Computed values

1. hydroxylated monoclinic HfO2(-111), with 2.3 terminal OH and 2.3 bridging OH per nm², surface Hf atom (bonded to H and 6 O; 1.6 Å below the adsorbate-free surface's top heavy atom; one of 2 alike) beside the adsorbed product of the step O-H* + SiH3(NSi2H6) → O-SiH3* + disilazane, coverage 0.76 per nm²: HSE06 ΔSCF on r2SCAN+rVV10 geometries (remark: its lab check passed, but had no case like this; the product may have lower forms; less sure for a transition metal in a compound) core-level Hf 4f7/2 binding-energy shift (relative to the substrate's own line) -0.07 eV